Computed values

compound, functional, remark, log10 of the rate constant for desorption in s⁻¹ at 200 °C, log10 of the rate constant for desorption in s⁻¹ at 300 °C, log10 of the rate constant for desorption in s⁻¹ at 400 °C
SiI3N(C(CH3)(NCH3))(CH3) adsorbed on Co/Si-terminated CoSi(100), detailed balance with unit sticking on optB88-vdW//rev-vdW-DF2, "the same calculation in rev-vdW-DF2 missed its lab check on binding energies; a lower, chelated state may have been missed; some starts fell apart, so it may be short-lived", 0.3, 4.0, 6.5
Si-terminated HfSi(210) (lattice constants b < c < a) with adsorbed SiH₂Cl₂, detailed balance with unit sticking on RPBE//rev-vdW-DF2, the same calculation in rev-vdW-DF2 missed its lab check on binding energies, 10.4, 11.5, 12.2
cyclo[CH(CH(CH3)2)CH2CH2CH(CH3)CH2CH2] adsorbed on Ru(0001), detailed balance with unit sticking on rev-vdW-DF2, this method missed its lab check on binding energies, 5.0, 7.1, 8.6
N(CH₃)₃ on Al-terminated γ-TiAl(110), detailed balance with unit sticking on rev-vdW-DF2, this method missed its lab check on binding energies, 6.4, 8.1, 9.3
H₂ adsorbed on the Al/Ir-terminated IrAl(110) surface, detailed balance with unit sticking on optB88-vdW//rev-vdW-DF2, the same calculation in rev-vdW-DF2 missed its lab check on binding energies, 11.5, 11.5, 11.4
Al(CH₃CH(CH₂)CH₃)3(ads) on NiAl(110) terminated by a mixed Al/Ni layer, detailed balance with unit sticking on optB88-vdW//rev-vdW-DF2, "the same calculation in rev-vdW-DF2 missed its lab check on binding energies; some starts fell apart, so it may be short-lived", 4.6, 7.0, 8.7
CH3CN adsorbed on Cu(111), detailed balance with unit sticking on r2SCAN+rVV10//rev-vdW-DF2, the same calculation in rev-vdW-DF2 missed its lab check on binding energies, 8.7, 9.7, 10.4
Al(EtCp) adsorbed on Al/Co-terminated CoAl(110), detailed balance with unit sticking on rev-vdW-DF2, this method missed its lab check on binding energies, -15.4, -9.6, -5.6
W(110) with adsorbed WO₂I₂, detailed balance with unit sticking on RPBE//rev-vdW-DF2, "the same calculation in rev-vdW-DF2 missed its lab check on binding energies; some starts fell apart, so it may be short-lived", -17.9, -11.6, -7.2
c-[CH(CH₂CH₃)CH₂CH₂CH₂CH₂] adsorbed on RuAl(100) with Al termination, detailed balance with unit sticking on rev-vdW-DF2, this method missed its lab check on binding energies, 11.0, 11.9, 12.5
atomic Cl adsorbed on Al-terminated θ-CuAl2(001), detailed balance with unit sticking on rev-vdW-DF2, this method missed its lab check on binding energies, -27.3, -20.1, -15.1
I2 on Si-terminated tetragonal MoSi₂(112), detailed balance with unit sticking on optB88-vdW//rev-vdW-DF2, the same calculation in rev-vdW-DF2 missed its lab check on binding energies, 2.2, 4.5, 6.0
"surface-bound SiCl₃N(CH₃)₂ on IrSi (011) in the b < a < c axis setting, Si-terminated", detailed balance with unit sticking on r2SCAN+rVV10//rev-vdW-DF2, the same calculation in rev-vdW-DF2 missed its lab check on binding energies, 5.6, 7.8, 9.4
HCN on Si-terminated C54-TiSi₂(111), detailed balance with unit sticking on r2SCAN+rVV10//rev-vdW-DF2, the same calculation in rev-vdW-DF2 missed its lab check on binding energies, 0.1, 3.1, 5.2
SiCl₄ adsorbed on the (101̄2) facet of TaSi₂ with Si as the terminating layer, detailed balance with unit sticking on optB88-vdW//rev-vdW-DF2, the same calculation in rev-vdW-DF2 missed its lab check on binding energies, 10.7, 11.5, 12.0
CpH adsorbed on Al-terminated Al3Ta(110), detailed balance with unit sticking on rev-vdW-DF2, this method missed its lab check on binding energies, 8.3, 9.8, 10.9